DFT results

We ran Stillinger-Weber (force field) on trigonal ordered Cd0.5Zn0.5Se0.875Te0.125 (P3m1, #156) (+6.75% shear strain between [11-20] and [0001]) and found that its strain energy is 8.611 meV per atom and its σ_shear is 1.648 GPa.
When MoSi2-type Ti2Pd (I4/mmm) (+1.5% uniaxial strain along [001], other dimensions held) is calculated with PET-OMat-S (machine-learned potential), the strain energy is 1.752 meV per atom and the σ (uniaxial, tension positive) is 2.252 GPa.
We ran PET-OMat-S (machine-learned potential) on monoclinic Ga2S3 (Cc) (+1.2% biaxial strain in the (001) plane) and found that its strain energy is 1.085 meV per atom and its mean in-plane normal stress in the tension-positive convention is 0.634 GPa.
When alpha-Mg2V2O7 (-1% uniaxial strain along [010]) is calculated with PBEsol, the strain energy is 0.493 meV per atom and the σ (uniaxial, tension positive) is -1.344 GPa.
When Cd2Hg2STe3 (P3m1) (-0.5% biaxial strain in the (0001) plane) is calculated with SevenNet-0 (machine-learned potential), the strain energy is 0.272 meV per atom and the mean in-plane normal stress in the tension-positive convention is -0.254 GPa.
When tetragonal Zr2MoGe2 (zirconium molybdenum germanide) (P4/mbm, #127) (+1% biaxial strain in the (100) plane) is calculated with PBEsol, the strain energy is 2.387 meV per atom and the mean in-plane normal stress in the tension-positive convention is 2.248 GPa.
We ran PET-OMat-S (machine-learned potential) on Ru3PtAl4 (R-3m) (-0.75% biaxial strain in the (0001) plane) and found that its strain energy is 1.910 meV per atom and its mean in-plane normal stress in the tension-positive convention is -2.995 GPa.
When tetragonal Zn2TiO4 (+1.5% biaxial strain in the (001) plane, other dimensions held) is calculated with rigid-ion Morse (force field), the strain energy is 5.239 meV per atom and the mean in-plane normal stress in the tension-positive convention is 5.038 GPa.